rhombohedral LaCuO$_3$, substitutional Sb on the Cu site, substitution level 1/8
functional: PBEsol+DMFT
largest lasting moment of a d shell in the paramagnet: 0.522 μB
largest instantaneous moment of a d shell: 1.011 μB

Pb$_5$Se$_3$Te$_2$ (No. 71), neutral Pb monovacancy (site 1 of 3), calculated in a cell of 30 atoms
functional: HSE06 hybrid DFT
calculated widest gap near the Fermi level: 0.957 eV
calculated gap between filled and empty levels: 0.000 eV

CaRuPtSi$_2$ (No. 119), substitutional Ga on the Si site, substitution level 1/10
functional: r2SCAN meta-GGA
substitution energy: 0.57 eV

Te2Se (R3m), sheet, 1 layer
functional: rVV10
cleavage energy: 0.44 J/m²

Pt6IrFe(100) surface (I4/mmm), 3.9 Å film
functional: PBEsol+SOC
surface energy: 2.39 J/m²

HgGeSe (No. 156)
functional: HSE06 hybrid DFT
density of states within about 0.4 eV of the Fermi level: 0.186 states/eV per atom

Ba$_2$CuO$_3$(100) surface (No. 71), 5.6 Å thick film
functional: MS-PBEl
remark: doubtful
density of states within about 0.2 eV of the Fermi level: 0.318 states/eV per atom

Ag$_3$O$_4$(010) surface (No. 14), 4.6 Å thick film
functional: DFT (PBEsol)
work function: 6.36 eV

Ta$_2$V$_3$Mo (No. 166)
functional: DFT (PBEsol)
bulk modulus: 225 GPa

SrPuO4 (R-3m), neutral O vacancy (10-fold site), 24-atom cell
functional: r2SCAN meta-GGA
remark: doubtful
density of states within about 0.4 eV of the Fermi level: 0.235 states/eV per atom
spin polarisation near the Fermi level: 100 %

MgZrAuAg (F-43m), Ta substituting for Zr, 1 in 8
functional: r2SCAN+SOC
density of states within about 0.4 eV of the Fermi level: 0.424 states/eV per atom

In4GaTe5 (Immm), (001) surface, 10.8 Å film
functional: HISS
remark: doubtful: it includes the strain energy of another functional's geometry
surface energy: 0.32 J/m²

Pd(0001) surface (No. 166), 13.6 Å thick film
functional: rVV10
remark: doubtful: it includes the strain energy of another functional's geometry
surface energy: 1.53 J/m²
measured: Pd (fcc, Fm-3m): mean surface energy = 2.1 J/m²

YPdBC (No. 129)
functional: DFT-LDA
density of states within about 0.2 eV of the Fermi level: 0.206 states/eV per atom

Be$_2$Si$_2$PSbAs$_2$ (No. 1)
functional: HSE06 hybrid DFT
calculated band gap: 0.90 eV

UPb$_2$TeO$_8$ (No. 14)
functional: B3PW91
calculated widest gap near the Fermi level: 3.701 eV
calculated gap between filled and empty levels: 3.701 eV